Simulation summary

crystal & space group & measured & functional & remark & result \\
\hline
Sr$_4$Hf$_3$GeO$_{12}$ & P-1, triclinic & - & r2SCAN meta-GGA & - & density 7.36 g/cm³; energy above competing phases 20 meV/atom; cohesive energy 6.56 eV/atom \\
Sr$_3$BiBr$_3$ & Pm-3m, cubic & - & r2SCAN+rVV10 & - & density 4.44 g/cm³; energy above competing phases 40 meV/atom; cohesive energy 3.78 eV/atom \\
Ni$_{15}$PdAl$_4$ (115) & P4/mmm, tetragonal & - & r2SCAN meta-GGA & on (115), O next to Al, H to Al and Ni & barrier to splitting gaseous H2O in r2SCAN 0.12 eV; barrier to splitting adsorbed H2O in r2SCAN 0.62 eV; transition-state energy for splitting H2O in r2SCAN 0.12 eV \\
CaLa$_3$Te$_4$ & Cmmm, orthorhombic & - & r2SCAN+rVV10 & - & volume 33 Å³ per atom \\
pyrochlore La$_2$Ti$_2$O$_7$ & Fd-3m, cubic & La2Ti2O7 (P21): density 5.6 g/cm³ & r2SCAN meta-GGA & - & density 5.69 g/cm³; energy above competing phases 62 meV/atom; cohesive energy 6.95 eV/atom \\
Ni$_3$Pt$_{13}$ & Amm2, orthorhombic & - & r2SCAN meta-GGA & - & density 19.24 g/cm³; energy above competing phases 25 meV/atom; cohesive energy 5.54 eV/atom; states at Fermi level 1.11 per eV per atom \\
Fe$_5$CoGa$_2$ & P-4m2, tetragonal & - & r2SCAN meta-GGA & - & largest atomic moment 2.74 μB; magnetisation 1.72 T; size of the spin polarisation at Fermi level 48 %; lead of parallel spins over the best other order 89 meV per magnetic atom \\
SrAg$_9$Zn$_2$ (101) & I4$_1$/amd, tetragonal & - & DFT (PBEsol) & - & work function 3.7 eV \\